{"compound": "ZnAl2SnAs4", "space_group": "No. 121", "method": "SCAN", "remark": "doubtful: it includes the strain energy of another functional's geometry", "enthalpy of formation [eV/atom]": -0.40}